{"formula": "hydroxylated monoclinic ZrO2(001), with 7.5 bridging OH per nm²", "case": "reaction O-H* + ZrCp(NMe2)3 → O-Zr(C5H5)(NMe2)2* + HNMe2 (first ligand exchange), 1.07 nm² cell", "xc": "ωB97M-V//r²SCAN+rVV10", "remark": "not checked against measurements", "ΔE_ads before reaction (negative if bound) [eV]": -1.53, "energy of reaction between isolated reactants and isolated products [eV]": -1.86, "reaction energy at the most stable site found, from separated reactants to separated products [eV]": -2.63, "reaction energy to the adsorbed product state, referenced to the separated reactants, before desorption [eV]": -1.65}
{"formula": "reaction Co(iPr-amd)2* + H* → Co(iPr-amd)* + HiPr-amd* on Co/Si-terminated CoSi(100)", "case": "HiPr-amd: N,N'-diisopropylacetamidine, iPr-amd: N,N'-diisopropylacetamidinate", "xc": "RPBE//rev-vdW-DF2", "remark": "this method puts whole depositions too far uphill; close to its periodic image, so may depend on the cell's size", "ΔE_rxn (species adsorbed separately) [eV]": -0.90}
{"formula": "the gas-phase dissociation InMe(SH)⁻ → InMe + SH⁻", "xc": "ωB97M-V//ωB97X-D3(BJ)", "remark": "not checked against measurements", "fragmentation energy at 0 K [eV]": 1.47}
{"formula": "fluorinated anatase TiO2(101) at 10.3 F/nm²", "case": "ligand transfer F* + SiCl4 → Cl* + SiFCl3, which hands Cl to a top Ti atom (originally bonded to 4 O and 2 F), surface unit cell of 1.16 nm²", "xc": "transition-state theory on ωB97M-V//r²SCAN+rVV10", "remark": "r2SCAN+rVV10 missed its lab check on barriers", "log10(rate/s⁻¹) per free site, from the gas at 1 Torr and 150 °C": -13.4, "log10(rate/s⁻¹) per free site, from the gas at 1 Torr and 250 °C": -10.7, "log10(rate/s⁻¹) per free site, from the gas at 1 Torr and 350 °C": -8.8, "log10 of the first-order rate constant in s⁻¹ for reaction of the adsorbed reactant at 150 °C": -6.1, "log10 of the first-order rate constant in s⁻¹ for reaction of the adsorbed reactant at 250 °C": -2.8, "log10 of the first-order rate constant in s⁻¹ for reaction of the adsorbed reactant at 350 °C": -0.5}
{"formula": "zinc-blende GeSi", "sg": "No. 216", "case": "point defect B_Ge, ordered cell, defect charge -1", "xc": "r2SCAN", "diagonal element of the isotropic on-site force-constant matrix of B [eV/Å²]": 12.4}
{"formula": "a-In-Zn-O (cation ratio In:Zn = 1:1)", "case": "Zn atom (bonded to 4 O; 2.69 Å from the defect) at an O vacancy (charge +2; the missing O was bonded to 3 In and 2 Zn; nearest metals In at 2.0 Å, In at 2.4 Å, Zn at 2.5 Å, Zn at 2.7 Å and In at 2.7 Å)", "xc": "LAK on r²SCAN geometries", "remark": "such values missed their lab check; a learned potential made the glass", "⁶⁷Zn quadrupole coupling C_Q (eQV_zz/h) [MHz]": -18.9}
{"formula": "wurtzite GaN", "case": "(0001) film at 0% biaxial strain, single domain", "xc": "r²SCAN+rVV10", "remark": "not checked against measurements", "elastic stiffness coefficient c11 (Voigt notation) [GPa]": 365, "elastic stiffness coefficient c12 (Voigt notation) [GPa]": 137, "elastic stiffness coefficient c13 (Voigt notation) [GPa]": 98, "elastic stiffness coefficient c33 (Voigt notation) [GPa]": 404, "elastic stiffness coefficient c44 (Voigt notation) [GPa]": 97}
{"formula": "CH3C(CH)CH2* dissociation into CH3CCH2* and CH* on the N/Ti-terminated TiN(100) surface", "xc": "harmonic transition-state theory on optB88-vdW//rev-vdW-DF2", "remark": "the same calculation in rev-vdW-DF2 missed its lab check on barriers", "log10 of the rate constant of the forward reaction in s⁻¹ at 200 °C": -5.8, "log10 of the rate constant of the forward reaction in s⁻¹ at 300 °C": -2.6, "log10 of the rate constant of the forward reaction in s⁻¹ at 400 °C": -0.4, "log10 of the reverse rate coefficient in s⁻¹ per surface site at 300 °C, for unit coverages of the reacting species": 6.9}
{"formula": "TaFCl2 + F⁺ dissociation channel of isolated TaF2Cl2⁺", "xc": "ωB97M-V//ωB97X-D3(BJ)", "remark": "not checked against measurements; a ground state's spin is unsure; spin-contaminated", "fragmentation energy at 0 K [eV]": 15.75}
{"formula": "NbAs", "sg": "No. 109", "case": "self-supporting film (orientation (001), thickness 1.18 nm), 8-atomic-layer slab, asymmetrically terminated, topmost layer Nb", "xc": "PBEsol on rescaled r²SCAN geometries", "remark": "not checked against measurements", "E − E_bulk per atom at 0 K [eV per atom]": 0.405, "energy relative to bulk, normalised to the nominal surface area (T = 0 K) [J m⁻²]": 2.19}
{"formula": "HfO2", "sg": "No. 29", "case": "point defect Si_O, substitutional site 4a, first coordination shell 3 × Hf and 1 × O, average site-to-neighbour distance 2.21 Å", "xc": "r2SCAN", "r_min(Si–O), charge state q = +6 [angstrom]": 1.78, "distance of the Si atom from the lattice site, charge +6 [angstrom]": 1.75, "r_min(Si–O), charge state q = +2 [angstrom]": 1.74, "distance of the Si atom from the lattice site, charge +2 [angstrom]": 1.09, "r_min(Si–O), charge state q = +1 [angstrom]": 1.85, "distance of the Si atom from the lattice site, charge +1 [angstrom]": 0.99}
{"formula": "CH3CH2CH2_ads → CH3CH2CH_ads + H_ads step on the Ru/Si-terminated surface of CsCl-type RuSi(110)", "xc": "r²SCAN+rVV10//rev-vdW-DF2", "remark": "not checked against measurements", "ΔE_rxn (species adsorbed separately) [eV]": 0.36}
{"formula": "third transition state in the aqueous cleavage of the B-N bond of B(NH2)(OH)-NHB(NH2)2 (a cluster model of boron nitride) by acid hydrolysis with H3O⁺", "case": "3 further explicit waters, etchant at 1 mol/L, associative path; at this point: 3 H transfers", "xc": "B3LYP-D4/C-PCM", "B–N(leaving group) distance [angstrom]": 1.517, "abs(ν_imag) [cm-1]": 576}
{"formula": "amorphous In-Ga-Zn oxide (In:Ga:Zn = 2:2:1)", "case": "O atom (bonded to 2 In and 1 Ga at 1.80 to 2.12 Å) (the lower in coupling of 2 such), defect-free, quenched sample 2", "xc": "r²SCAN with semicore states", "remark": "such values missed their lab check; a learned potential made the glass", "¹⁷O QCC (C_Q) [MHz]": -3.73}
{"formula": "I⁻ formation via the gas-phase ion-pair process AsI + e → I⁻ + As⁺ + e", "xc": "r²SCAN-D4//ωB97X-D3(BJ)", "remark": "not checked against measurements; an atom's spin-orbit lowering may be too small", "thermochemical threshold Eth(0 K) [eV]": 9.22}
{"formula": "clean Si(001)-2×1 with one Ga atom at the nearest top-layer site of the same type, not bonded to the site", "case": "reaction PH3(g) → PH2* + H* (dissociative adsorption) at the two atoms of one dimer (bare Si and bare Si), surface cell area 2.36 nm²", "xc": "transition-state theory on rev-vdW-DF2//r²SCAN+rVV10", "remark": "r2SCAN+rVV10 missed its lab check on barriers; the adsorbed state is at another site", "log₁₀ of the first-order rate constant for reaction from the adsorbed state, in s⁻¹, at 400 °C": 7.2, "log₁₀ of the first-order rate constant for reaction from the adsorbed state, in s⁻¹, at 600 °C": 8.4, "log₁₀ of the first-order rate constant for reaction from the adsorbed state, in s⁻¹, at 800 °C": 9.1, "log₁₀ of the first-order rate constant for reaction from the adsorbed state, in s⁻¹, at 1000 °C": 9.7}